BaCd2Cl6 (#162), species: Cl2 by r2SCAN => energy to give off Cl2 4.13 eV per molecule, mass that the first step gives off as Cl2 24.7 %